| formula | case | functional | remark | result |
|---|---|---|---|---|
| dried amorphous SiO2, with strained, exposed Si and 1.4 free OH per nm² | N atom (bonded to 2 C and Ta, and to Si of the surface; one of 2 alike) of intact adsorbed Ta(NMe2)5, coverage 0.69 per nm² | HSE06 ΔSCF on r²SCAN+rVV10 geometries | its lab check passed, but had no case like this; one small patch, and a learned potential made the glass; the surface is metastable, as it has a lower form; at best metastable, as a reacted form is lower | N 1s BE (vs. E_vac of the adsorbate-free surface, one-point calibration to experiment) 404.56 eV |
| bare TiN (100) substrate | N atom (in C6H18N3Zr; bonded to 2 C and Zr) of the adsorbed product of the step Zr(NMe2)4 → Zr(NMe2)3* + NMe2*, coverage 0.86 per nm² | r²SCAN ΔSCF on r²SCAN+rVV10 geometries | its lab check passed, but had no case like this; the program warned about the relaxation's electronic state; the product may have lower forms; the hole is probably overscreened in this small cell | binding energy of the N 1s photoemission line (zero at the Fermi level, calibrated using one measured line) 398.99 eV; nitrogen 1s core-electron binding energy shift (ΔCEBE) from the same level in the substrate 1.77 eV; final-state (screening) contribution to the N 1s binding energy shift from the substrate line 1.28 eV |
| bare cubic TaN(100), distorted | N atom (bonded to 2 C and W, and to Ta of the surface; one of 2 alike) of intact adsorbed W(NtBu)2(NMe2)2, coverage 0.65 per nm² | r²SCAN ΔSCF on r²SCAN+rVV10 geometries | its lab check passed, but had no case like this; the thin slab distorts; the surface is metastable, as it has a lower form; the slab is probably too thin, so it may be 0.4 eV off; at best metastable, as a reacted form is lower; a bond of the surface opens | binding energy of the N 1s photoemission line (zero at the Fermi level, calibrated using one measured line) 399.04 eV; nitrogen 1s core-electron binding energy shift (ΔCEBE) from the same level in the substrate 0.62 eV; initial-state contribution to the N 1s core-level shift relative to the substrate peak -0.51 eV; final-state (screening) contribution to the N 1s binding energy shift from the substrate line 1.13 eV |